First-principles data

Within optB86b-vdW, a neutral Mg monovacancy in Y₂MgO₄ in Imma, no. 74 (28-atom host supercell) is found to have a net spin moment of the cell of 2 μB and a largest spin moment on one atom of 0.377 μB.